r2SCAN+rVV10 gives an F atom (bonded to Hf of the surface) of reacted ClF3 (split into ClF2 (on O) and F (on Hf)) on fluorinated m-HfO2(001) with 7.6 bridging F/nm² (coverage 0.95 per nm²) (remark: one of several forms of this termination; the surface is metastable, as it has a lower form; other products may be lower) a bond length F-Hf (to the surface) of 1.97 Å and a height above the adsorbate-free surface's top heavy atom of 0.9 Å.

PBEsol on HSE06 geometries predicts that the Cl–F complex (Cl(O)–F(O)) in monoclinic ZrO2 (charge +1, spin 1/2, on the O site with 3 Zr at a mean 2.09 Å and the O site with 3 Zr at a mean 2.09 Å, about C1 symmetry, nucleus: Zr with 7 O at 2.05 to 2.28 Å, 3.18 Å from the atom with the most spin) has a net spin on the atom (in its Voronoi cell) of 0.119 electrons.

optB88-vdW//rev-vdW-DF2 predicts that Si2H6* → 2 SiH3* at the Ni/Si-terminated NiSi(111) surface covered beforehand by 2.6 PF3 per square nanometre (1.16 nm² cell) (remark: not checked against measurements) has a reaction energy (each species adsorbed separately) of -1.49 eV.

DFT (PBEsol) predicts that a 5-atom Cu cluster on Si(100)-(2×1):Cl with one Cl on each dimer atom (lowest form found, unreacted with the surface) (remark: the same calculation in r2SCAN+rVV10 missed its lab check; an atom lies within the surface; rests on an intact structure that is metastable against reacting with the surface) has an energy to split into adsorbed clusters of 3 and 2 atoms of 0.71 eV.

ωB97M-V//ωB97X-D3(BJ) gives the gas-phase dissociation Co(CO)(NO)(thf) → Co(CO)(thf) + NO (thf: tetrahydrofuran) (remark: not checked against measurements; spin-contaminated) a bond dissociation energy at 0 K of 1.65 eV.

r2SCAN+rVV10 gives a pair of magnesium atoms replacing zinc at the 180-degree domain wall on (21-30) in wurtzite ZnO (an IDB* with a kink every 2½ cells, whose step moves those kinks, charge 0, defect at (0.333, 0.667, 0) and (-0.667, -0.333, 0) of the non-polar parent's cell, one defect per 89 Å² of wall) (remark: not checked against measurements) a highest overall climb for the wall to pass the defect (easier direction) of 0.523 eV, a highest overall climb for the wall to pass the defect (harder direction) of 0.523 eV and a barrier for the same area of wall without the defect of 0.491 eV.

harmonic transition-state theory on optB88-vdW//rev-vdW-DF2 predicts that the reaction SiHCl3* → SiHCl2* + Cl* on Si-terminated PtSi(011) (axes b < a < c) precovered with 3.8 CH3 per nm² (1.58 nm² cell) (remark: the same calculation in rev-vdW-DF2 missed its lab check on clean surfaces' barriers; the saddle is mainly another motion than the bond's breaking) has a log10 of the forward rate constant in s⁻¹ (200 °C) of 6.4, a log10 of the forward rate constant in s⁻¹ (300 °C) of 7.3, a log10 of the forward rate constant in s⁻¹ (400 °C) of 8.0, a log10 of the backward rate constant in s⁻¹ (300 °C, per site at unit coverages) of -4.2 and a log10 of the reaction probability per collision from the gas (300 °C, if the layer doesn't block it) of -3.6.

r2SCAN meta-GGA gives Ir migration by the interstitial mechanism in Ti2AlN (P63/mmc) a magnetic moment of Ir (at the transition state) of 0 μB, a relaxation volume (at the transition state) of 13.5 Å³, a shortest Ir-Al distance (at the transition state) of 2.27 Å and a shortest Ir-Ti distance (at the transition state) of 2.52 Å.

HSE06 on r2SCAN+rVV10 geometries predicts that a bilayer of MoSiGeN4 (N-Ge-N-Mo-N-Si-N from the bottom) on MoSi2N4 in AbBcBbA CbBaBbC stacking (sites lettered from the bottom, anions in capitals, strained to a common lattice) (remark: not checked against measurements) has a valence band maximum relative to the vacuum above (at Γ) of -5.206 eV, a share of the valence band maximum on layer 1 from the bottom of 99 %, a share of the valence band maximum on layer 2 from the bottom of 1 %, a conduction band minimum relative to the vacuum above (at K) of -3.625 eV, a share of the conduction band minimum on layer 1 from the bottom of 0.00 % and a share of the conduction band minimum on layer 2 from the bottom of 100 %.

r2SCAN + transition-state theory with r2SCAN vibrations predicts that the Si adatom on Si-terminated MnP-type PdSi(001) (ideal cut, lowest-energy termination) (remark: this method missed its lab check on pure metals' adatoms; its lowest form is Si vacancy plus 2 × Si adatom; a lower path may exist; a lower form of the defect may exist; may depend on the cell's size; this ideal face wouldn't be stable in equilibrium; an unusually large prefactor, for which the harmonic approximation is untested) has a log10 of the defect's own diffusion coefficient in cm²/s at 300 °C (along [010]) of -10.1.

r2SCAN meta-GGA gives Cl diffusion along a Σ9 symmetric tilt grain boundary in bcc Mo with (221) boundary plane and [1-10] tilt axis (remark: this method missed its lab check) a migration barrier of the pair of substitutional Cl and a vacancy on Mo sites (along [1-10]) of 1.74 eV, a migration barrier of the pair of substitutional Cl and a vacancy on Mo sites (along [11-4]) of 2.44 eV, a migration barrier of the Cl interstitial or interstitialcy (along [1-10]) of 1.99 eV and a migration barrier of the Cl interstitial or interstitialcy (along [11-4]) of 2.18 eV.

PBEsol + defect scattering theory predicts that the C–vacancy complex (C(i)–Vac(Hf)) in HfSi2 (#63) (remark: not checked against measurements) has a residual resistivity in the dilute limit (averaged over directions) of 74.8 μΩ cm per at.%.